Computed values

We ran HSE06 on Ac₄O₅Te (space group #164) and found that its net spin moment is 0.00 μ_B/atom.
When SrCrMoS₄ (space group #6) is calculated with r2SCAN+rVV10, the mass per unit volume is 4.04 g/cm^3, the ΔE vs. competing phases is 149 meV per atom and the cohesive energy is 4.69 eV/atom.
We ran PBEsol on Co2FeSi (space group Fm-3m) and found that its average phonon-limited current spin polarization is 95 %, its largest phonon-limited transport spin polarisation along any direction is 95 %, its abs(mean current spin polarization), e–ph scattering only is 95 % and its e-ph-limited resistivity at 300 K, minimised over current direction is 7.02 μΩ cm.
We ran r2SCAN+rVV10 on Ba₃SbBr₃ (space group #221) and found that its formation energy per atom is -2.07 eV/atom.